Calculated properties

formula & space group & system & functional & migration barrier in all three dimensions [eV] \\
\hline
cuprite Cu$_{2}$O & Pn$\bar{3}$m & interstitial Li diffusion, q=+1 & hybrid DFT (HSE06) & 0.04 \\